Computed values

A (110) film of PtFe (about 8 Å thick, with Mn for the outermost Fe) was studied in PBEsol, where its work function equals 4.82 eV.